## Be3HgSTe3 [Amm2]
HSE06 results
effective mass of electrons: 0.16 m₀

## ordered Sn0.5Ge0.25Si0.25 [P-4m2]
LDA results
remark: without LO-TO splitting
highest optical phonon frequency at Γ: 334 cm⁻¹

## GaAu2Y3 [P4/mmm]
rMS-RPBEl results
atomic volume: 23.2 Å^3/atom

## AuCs2I [Cmcm]
PET-MAD-S 1.6 (machine-learned potential) results
E_form: -1.09 eV per atom